{"compound": "tetragonal Mn2NiGe (manganese nickel germanide)", "space_group": "P4/mmm", "method": "LDA", "density of states within about 0.4 eV of the Fermi energy [states/eV per atom]": 0.905, "spin polarization near the Fermi level [%]": -40.00, "largest single-site spin moment (m_max) [Bohr magnetons]": 3.145}
{"compound": "tetragonal Ba2ZnGa4Si3 (barium zinc gallium silicide)", "space_group": "P-4m2", "method": "GGA-PBEsol", "density of states within about 0.4 eV of the Fermi energy [states/eV per atom]": 0.287}
{"compound": "LuIrSn", "space_group": "P-62m", "system": "(10-10) surface, 19.3 Å film", "method": "HSE", "remark": "doubtful: it includes the strain energy of another functional's geometry", "surface energy per unit area [J m-2]": 1.56}
{"compound": "orthorhombic BiInSe3 (bismuth indium selenide)", "space_group": "Pnma", "system": "(001)-oriented surface, 13.5 Å thin film", "method": "LDA", "E_vac − E_CBM [eV]": 4.45}
{"compound": "orthorhombic BeZn4Se3Te2", "space_group": "Imm2", "method": "GGA-PBEsol", "formation enthalpy [eV/atom]": -0.54}
{"compound": "MgCu2SiSe4", "space_group": "Pmn21", "system": "Ni substituting for Cu, 1 in 8", "method": "r²SCAN", "computed maximum bandgap in the neighbourhood of the Fermi energy [eV]": 0.696, "computed highest occupied to lowest unoccupied eigenvalue gap [eV]": 0.696}
{"compound": "monoclinic Ag2ZnIn2S5 (silver zinc indium sulfide)", "space_group": "Cm", "method": "PBEsol+D3", "remark": "doubtful: the gap is so narrow that the bands may be inverted", "hole conductivity effective mass (directional harmonic mean) [m_e]": 0.714}
{"compound": "monoclinic In6P5As", "space_group": "C2", "system": "(100)-oriented surface, 6.3 Å thin film", "method": "HISS", "remark": "doubtful: it includes the strain energy of another functional's geometry", "surface energy per unit area [J m-2]": 0.81}
{"compound": "monoclinic CaV3O8 (calcium vanadium oxide)", "space_group": "C2/m", "system": "(110)-oriented surface, 9.3 Å thin film", "method": "GGA-PBEsol", "largest single-site spin moment (m_max) [Bohr magnetons]": 0.559}
{"compound": "orthorhombic Cd8S5SeTe2", "space_group": "Pmm2", "system": "neutral V_Te defect, 32-atom supercell, elemental reference states", "method": "GGA-PBEsol", "E_form [eV]": 2.39}
{"compound": "monoclinic TaV5C6 (tantalum vanadium carbide)", "space_group": "C2/m", "system": "(010)-oriented surface, 13.3 Å thin film", "method": "r²SCAN+D3(BJ)", "density of states within about 0.2 eV of the Fermi energy [states/eV per atom]": 0.510}
{"compound": "trigonal Ag-Au-Pd-Sn compound AgAuPdSn", "space_group": "P3m1", "system": "(11-20)-oriented surface, 9.2 Å thin film", "method": "HSE", "remark": "doubtful: it includes the strain energy of another functional's geometry", "surface energy per unit area [J m-2]": 0.66}
{"compound": "monoclinic zinc diarsenide (ZnAs2)", "space_group": "P2_1/c", "system": "Tl_Zn defect (site 2 of 2), 12.5% Tl doping", "method": "r²SCAN", "a [Å]": 9.319, "lattice constant b [Å]": 7.724, "unit-cell parameter c [Å]": 8.220, "doped-site bond distance d_avg, averaged over the 4 nearest neighbours [Å]": 2.722, "atomic volume change ΔΩ/Ω0 [%]": 3.355}
{"compound": "triclinic AlSeO4F", "space_group": "P-1", "system": "neutral V_F defect, 28-atom host supercell", "method": "r²SCAN+D3(BJ)-ATM", "remark": "doubtful: the cell, or its vacuum, may be too small for this result", "largest single-site spin moment (m_max) [Bohr magnetons]": 0.294}
{"compound": "tetragonal Fe-Co-Ni compound Fe6CoNi3", "space_group": "P4mm", "system": "Ag_Fe defect (site 1 of 6), 16.7% Ag doping", "method": "HSE", "remark": "doubtful: the cells may differ in a second way, such as a distortion that only some of them made, so their differences needn't come from the stated change", "density of states within about 0.4 eV of the Fermi energy [states/eV per atom]": 0.393, "spin polarization near the Fermi level [%]": -44.71}
{"compound": "CsCl-type PtAl", "method": "r²SCAN", "V/N [Å³ per atom]": 14.4}